Calculated properties

OH-terminated amorphous HfO2 (6.7 OH nm⁻²), Hf atom (bonded to 3 N and 5 C, and to O of the surface) of intact adsorbed HfCp(NMe2)3, coverage 0.84 per nm² by r2SCAN on r2SCAN+rVV10 geometries (remark: one small patch, and a learned potential made the glass; at best metastable, as a reacted form is lower; a bond of the surface opens) -> Bader charge on Hf in the ground state 2.38 e, q_Bader(Hf) with the core hole (hole charge included) 2.34 e, extra electrons in the adsorbate's Bader volumes with the core hole relative to the ground state (overestimate of charge transfer) 0.19